Formula	Symmetry	Case	Theory	Result
tetragonal AlCu	I4₁/amd	-	SG4	density of states within about 0.2 eV of the Fermi level 0.354 states/eV per atom; mean Fermi velocity 9.005 10⁵ m/s; Drude plasma energy (mean over directions) 8.038 eV; Drude plasma energy (in the basal plane) 8.319 eV; Drude plasma energy (along c) 7.445 eV; resistivity times mean free path, ρλ (mean over directions) 7.769 10⁻¹⁶ Ω m²
cubic LiPdAl₂	Fm-3m	-	PBEsol	density of states within about 0.2 eV of the Fermi level 0.227 states/eV per atom; mean Fermi velocity 10.59 10⁵ m/s; Drude plasma energy (mean over directions) 7.117 eV; resistivity times mean free path, ρλ (mean over directions) 10.72 10⁻¹⁶ Ω m²
NbPt3	P4/mmm	-	HSE06	density of states within about 0.2 eV of the Fermi level 0.534 states/eV per atom; mean Fermi velocity 7.888 10⁵ m/s
Ta2ZnAl	Amm2	+3% biaxial strain in the (001) plane	r²SCAN	density of states within about 0.2 eV of the Fermi level 0.431 states/eV per atom; mean Fermi velocity 4.176 10⁵ m/s; energy relative to the unstrained cell 29.58 meV/atom; mean in-plane stress, positive in tension 9.410 GPa
zinc-blende Sn₀.₅Ge₀.₅	-	-	LDA	density of states within about 0.2 eV of the Fermi level 0.043 states/eV per atom
Ti3O	Cmcm	-	optB88-vdW	density of states within about 0.2 eV of the Fermi level 1.373 states/eV per atom
trigonal Rh₃Hg₂Sb	P-3m1	-	vdW-DF-cx	density of states within about 0.2 eV of the Fermi level 0.730 states/eV per atom
monoclinic La₂Fe₂Al₂C	C2/m	-0.8% (001) biaxial strain	HSE06	density of states within about 0.2 eV of the Fermi level 0.319 states/eV per atom; energy relative to the unstrained cell 1.160 meV/atom; mean in-plane stress, positive in tension -1.307 GPa
YScCu2	Fm-3m	-	PBEsol	density of states within about 0.2 eV of the Fermi level 0.627 states/eV per atom; mean Fermi velocity 4.570 10⁵ m/s; Drude plasma energy (mean over directions) 4.983 eV; resistivity times mean free path, ρλ (mean over directions) 10.52 10⁻¹⁶ Ω m²
monoclinic Ge₇C	Pm	-	HSE12s	density of states within about 0.2 eV of the Fermi level 0.045 states/eV per atom; shear modulus (Hill average) 65.23 GPa; Young's modulus (Hill average) 156.5 GPa; Poisson's ratio (Hill average) 0.200; Vickers hardness (empirical estimate) 9.849 GPa; longitudinal speed of sound in a polycrystal 5.635 km/s
tetragonal LaAgGa₆	P4/mmm	-	HSE03	density of states within about 0.2 eV of the Fermi level 0.197 states/eV per atom
tetragonal CeIrSi₃	I4mm	-	PBEsol+U+SOC	density of states within about 0.2 eV of the Fermi level 1.327 states/eV per atom; largest orbital moment on one atom, in size 0.140 μB
hexagonal HfCu₂Al	P6₃/mmc	-	r²SCAN-L	density of states within about 0.2 eV of the Fermi level 0.331 states/eV per atom
Hf2RhAu	P4/mmm	-	r²SCAN+SOC	density of states within about 0.2 eV of the Fermi level 0.797 states/eV per atom; mean Fermi velocity 4.701 10⁵ m/s
tetragonal LaScGa₂	P4/mmm	ε_[001] = +1%, uniaxial	optB88-vdW	density of states within about 0.2 eV of the Fermi level 0.626 states/eV per atom; mean Fermi velocity 3.651 10⁵ m/s; energy relative to the unstrained cell 0.549 meV/atom; uniaxial stress, positive in tension 0.751 GPa
rhombohedral NbMoCN	R3m	-	WC	density of states within about 0.2 eV of the Fermi level 0.392 states/eV per atom; mean Fermi velocity 5.140 10⁵ m/s